DFT results

## first intermediate in the aqueous cleavage of the Si-F bond of Si(OH)3-F by acid hydrolysis with H3O⁺, 6 further explicit waters, etchant at 1 mol/L, associative path; at this point: adduct
ωB97M-V/SMD//B3LYP-D4 results
Wiberg bond index of the Si–F bond to the leaving group: 0.52
IAO atomic charge at the Si centre: 1.94 e
intrinsic atomic orbital (IAO) charge of the departing fluorine: -0.64 e